r2SCAN predicts that tetragonal AlB2Fe5Sc2 [P4/mbm] has a volume magnetization μ0M of 0.74 T and a spin polarization P at the Fermi energy of -42 %.
r2SCAN predicts that cubic MgO6Ra2Ru [Fm-3m] has an E_f of -2.27 eV atom⁻¹.
r2SCAN+rVV10 gives KNaAs3 [Fmmm] an effective electron mass in the c direction of 0.18 m_0, a me*[100] of 0.33 m_0 and an electron effective mass along b of 2.4 m_0.
r2SCAN gives orthorhombic AlIrLa [Pbcm] an aluminum 3p occupation number per atom of 2.1 and a normalized first moment of the occupied Al 3p projected density of states about EF of -3.18 eV.
r2SCAN predicts that monoclinic AuCrS4 [P2/m] has a modulus of rigidity of 38.6 GPa, a Young's modulus E of 93.1 GPa, a transverse contraction ratio of 0.21, a mass per unit volume of 5.35 g cm⁻³, a B of 49.2 GPa and an elastic anisotropy index Aᵁ of 0.80.
r2SCAN predicts that LaVSi [P4/nmm] has a log-log slope of magnetic moment versus volume of 1.89 and a B of 47.9 GPa.
r2SCAN predicts that cubic magnesium phosphide (Mg3P2) [Ia-3] has a modulus of rigidity of 35.6 GPa, a Young's modulus E of 89.6 GPa, a transverse contraction ratio of 0.26, a mass per unit volume of 2.07 g cm⁻³, a B of 61.7 GPa and an elastic anisotropy index Aᵁ of 0.26. As measured, it has a density of 2.02 g/cm³.
r2SCAN predicts that rhombohedral zirconium(IV) nitride (Zr3N4) [R-3m] has a mean atoms-in-molecules (AIM) charge on Zr of 2.35 e and a mean atoms-in-molecules (AIM) charge on N of -1.76 e.